rev-vdW-DF2 predicts that an ordered monolayer of the phosphonic acid C12H24F3O3P (R-PO(OH)2 → RPO3H* + ½ H2, R = 12,12,12-trifluorododecyl) on Al(111) (clean surface) (4.84 molecules per square nanometre, with 1 in the computational cell) (remark: this kind of calculation missed its lab check; such tilts were far too large) has a tail-group tilt (from surface normal) of 34 °.
rev-vdW-DF2 gives an ordered monolayer of the phosphonic acid C8H19O3P (R-PO(OH)2 → RPO3H* + ½ H2, R = octyl) on bare WC(0001), ending in W (4.55 molecules per square nanometre, with 1 in the computational cell) (remark: this kind of calculation missed its lab check; such tilts were far too large) a tail-group tilt (from surface normal) of 38 °.